{"compound": "monoclinic Al4SiO8(0 0 1) surface", "space_group": "#12", "system": "14.8-Å-thick slab", "method": "DFT-PBEsol", "electron affinity [eV]": 4.02}